Computed values

compound & space group & functional & density of states within about 0.2 eV of the Fermi level [states/eV per atom] & shear modulus (Hill average) [GPa] & Young's modulus (Hill average) [GPa] & elastic constant C11 [GPa] & elastic constant C12 [GPa] & elastic constant C44 [GPa] \\
\hline
ordered Ba$_{0.5}$Sr$_{0.5}$NbO$_3$ & Fm-3m & PBEsol & 0.248 & 91.50 & 236.2 & 363.5 & 100.7 & 71.55 \\